{"compound": "Ir₂RhP₃I₅Cl", "space_group": "Cm, no. 8", "method": "HISS", "calculated band gap [eV]": 1.05}